First-principles data

an isolated pair of neutral Br and Ir atoms (lowest electronic state found, spin-unrestricted) was studied in scalar-relativistic r²SCAN, where its net number of unpaired electrons at 0.35 Å equals 0.00, its net number of unpaired electrons at 0.4 Å equals 0.00, its net number of unpaired electrons at 0.45 Å equals 0.00, its net number of unpaired electrons at 0.5 Å equals 0.00, its net number of unpaired electrons at 0.6 Å equals 0.00 and its net number of unpaired electrons at 0.7 Å equals 0.00.

An O atom (bonded to 2 In and 1 Ga; 2.84 Å from the defect) at interstitial H (charge -1; as H on metal; nearest metals In at 1.9 Å, In at 2.0 Å, Ga at 2.8 Å, Ga at 3.2 Å and In at 3.4 Å) in amorphous InGaO_x (In/Ga = 3/1) was studied in DFT (r2SCAN) (remark: not checked against measurements; a learned potential made the glass; usually not the lowest form at this charge; without the cell's charged background, about 0.2 eV higher per unit of positive charge; with the core hole its sign may differ), where its O 1s binding energy shift in the initial-state approximation, relative to the O mean in the pristine film equals 0.05 eV and its initial-state O 1s core-level shift (CLS) from the same atom's binding energy in the pristine structure equals -0.20 eV.

the Σ5 (310)[001] symmetric tilt grain boundary in bcc Mo (52-site bicrystal, 5.2 Å wide at its narrowest, GBs every 13 Å, 450 eV basis cutoff, strained along the GB normal at 0 K with lateral lattice constants fixed, ε = 0 at the pristine bicrystal length, positive = tensile) was studied in DFT (r2SCAN) (remark: not fully relaxed), where its tensile stress at 12% strain equals 17.0 GPa.

one Cu atom on free-standing monolayer 1H-MoS2 with a 21.8° tilt boundary of pentagons and heptagons, with S-S bonds (where it lands) was studied in r²SCAN+rVV10 (remark: this method missed its lab check), where its out-of-plane distance from the centre plane of the sheet equals 0.92 Å.

monoclinic (P21/c) HfO2 with Sr on 6.25% of the cation sites and compensating vacancies on 3.12% of the O sites (clamped to the polar phase's (001) plane at +2% biaxial strain, in its own lowest orientation, one quasi-random Hf30Sr2O62 cell) was studied in DFT-LDA (remark: not checked against measurements), where its shortest edge length of the pseudo-cubic unit cell equals 5.081 Å, its pseudocubic lattice parameter bpc, with apc ≤ bpc ≤ cpc equals 5.109 Å and its longest pseudocubic lattice parameter equals 5.311 Å.

Within PBEsol on r²SCAN geometries, substitutional zinc on the nitrogen site (ZnN) in titanium nitride (Fm-3m, No. 225) (remark: not checked against measurements) is found to have an E_sol(Zn) vs. bulk Zn and N2 of 7.06 eV.

Within DFT (r2SCAN), an O atom (bonded to 2 In and 2 Zn; 3.32 Å from the defect) at an O vacancy (charge 0; the missing O was bonded to 2 In and 1 Zn; nearest metals In at 1.6 Å, In at 1.7 Å, Zn at 2.2 Å, Ga at 3.2 Å and Zn at 3.3 Å) in amorphous InGaZnO4 of low density (5.24 g/cm³) (remark: such values missed their lab check; a learned potential made the glass) is found to have a ¹⁷O quadrupolar coupling constant C_Q of -3.59 MHz and a quadrupolar asymmetry of 0.78.

Interstitial Co in wurtzite GaN (P63mc) (charge +1, spin 1, about C3v symmetry, nucleus: Ga with 4 N at 1.94 to 1.97 Å, 3.98 Å from the atom with the most spin, mean of 3 alike) was studied in r²SCAN on HSE06 geometries, where its e²qQ/h for ⁶⁹Ga equals 8.04 MHz and its spin density integrated over the atom's Voronoi cell equals 0.006 electrons.

Within DFT (r2SCAN), an O atom (bonded to 1 Ga and 2 Zn; 3.14 Å from the defect) at interstitial H (charge +1; as a hydroxyl; nearest metals Ga at 2.4 Å, Zn at 2.5 Å, Zn at 2.5 Å, Zn at 2.6 Å and Zn at 2.8 Å) in amorphous GaZnO_x (Ga/Zn = 1/2) (remark: such values missed their lab check; a learned potential made the glass; includes a lasting rearrangement of the glass) is found to have a ¹⁷O quadrupolar coupling constant C_Q of 4.68 MHz and a quadrupolar asymmetry of 0.66.

H-covered Ni(100) at a coverage of 16.7 H atoms/nm², starting from the clean surface (0.96 nm² slab cell) was studied in rev-vdW-DF2//r²SCAN+rVV10 (remark: its electronic state is in doubt; r2SCAN+rVV10 missed its lab check on level shifts), where its work function equals 5.23 eV and its ΔΦ relative to the unmodified surface equals 0.04 eV.

Within r²SCAN + T-matrix and Boltzmann transport, substitutional carbon on the aluminum site (CAl) in aluminum arsenide (defects of charge -1 at 1 × 10²⁰ cm⁻³, no scattering by free electrons or holes) (remark: this method missed its lab check on dopants that give free carriers; the defect's scattering is probably a little low) is found to have an average rate of phonon scattering by defects at 0.5 THz from bond-stiffness changes alone of 0.046 ns⁻¹, an average rate of phonon scattering by defects at 1 THz from bond-stiffness changes alone of 0.84 ns⁻¹, an average rate of phonon scattering by defects at 1.5 THz from bond-stiffness changes alone of 5.3 ns⁻¹, an average rate of phonon scattering by defects at 2 THz from bond-stiffness changes alone of 23 ns⁻¹, an average rate of phonon scattering by defects at 3 THz from bond-stiffness changes alone of 35 ns⁻¹ and an average rate of phonon scattering by defects at 4 THz from bond-stiffness changes alone of 35 ns⁻¹.

A Ga atom (neighbours O at 1.86, 1.87, 1.90, 1.94 and 2.22 Å; nearest metal Ga at 3.15 Å; 4.26 Å from the defect) at an O vacancy holding one H (charge 0; as H on metal; the missing O was bonded to 3 In; nearest metals In at 1.9 Å, In at 2.1 Å, Ga at 3.2 Å, In at 3.3 Å and In at 3.5 Å) in amorphous InGaO_x (In/Ga = 1/1) was studied in LAK on r²SCAN geometries (remark: a learned potential made the glass; it may ionize in a larger cell; this form is never the stable one in HSE06), where its site-projected s spin magnetisation (PAW sphere) equals 0.005 electrons, its np↑ − np↓ within the atomic PAW sphere equals 0.005 electrons and its d spin density integrated over the atom's PAW sphere equals 0.002 electrons.

Si:ZrO2 in the antipolar Pbca phase, 6.25 cation% Si (+3% biaxial strain relative to the polar phase's (001) plane, lowest-energy orientation for this phase, one Zr30Si2O64 SQS cell) was studied in DFT (r2SCAN) (remark: not checked against measurements), where its calculated bandgap energy (counting any defect levels) equals 3.98 eV.

the gas-phase reaction Al(NMe2)3 → AlH(NMe2)2 + MeN=CH2 was studied in transition-state theory on ωB97M-V//PBE0-D3(BJ) (remark: not checked against measurements), where its log10 k_uni (s⁻¹) in the high-pressure limit at 200 °C equals -6.4, its log10 k_uni (s⁻¹) in the high-pressure limit at 300 °C equals -2.9 and its log10 k_uni (s⁻¹) in the high-pressure limit at 400 °C equals -0.4.

the gas-phase reaction Mg(acac)2(NMe3) → Mg(acac)2 + NMe3 (acac: acetylacetonato) was studied in r²SCAN-D4//PBE0-D3(BJ) (remark: not checked against measurements), where its BDE_298 equals 64.3 kJ/mol.

Within HSE06+rVV10 on r²SCAN+rVV10 geometries, single W atom on freestanding graphene with a divacancy reconstructed into three pentagons and three heptagons (remark: the same calculation in r2SCAN+rVV10 missed its lab check) is found to have a maximum binding energy over all sites, relative to the free atom (positive = bound) of 3.02 eV, an energy at the penetration transition state, referenced to the free atom of -0.35 eV, a relative energy of the deepest site (zero: adatom on pristine sheet) of -2.47 eV and an energy relative to an adatom on the pristine sheet at the transition state for passing through of 0.20 eV.